Simulation summary

amorphous form of InGaZnO4, defect-free, melt-quenched sample 6
functional: LAK ΔSCF on r2SCAN geometries
remark: such values missed their lab check; a learned potential made the glass
avg. O 1s − In 3d BE separation shift (sample minus In2O3 crystal): 0.16 eV
change in the average O 1s − Ga 2p binding energy difference relative to crystalline β-Ga2O3: -0.25 eV
avg. O 1s − Zn 2p BE separation shift (sample minus ZnO crystal): -0.39 eV